the gas-phase dissociative ionization e⁻ + BiH → Bi⁺ + H + 2 e⁻
functional: ωB97M-V//ωB97X-D3(BJ)
remark: not checked against measurements; an atom's spin-orbit lowering may be too small
reaction threshold energy from thermochemistry at 0 K: 9.46 eV

WSCl + Cl⁺ + 2e⁻ channel in the electron ionization of gas-phase WSCl2
functional: PBE0-D3(BJ)//ωB97X-D3(BJ)
remark: not checked against measurements; a ground state's spin is unsure
reaction threshold energy from thermochemistry at 0 K: 17.50 eV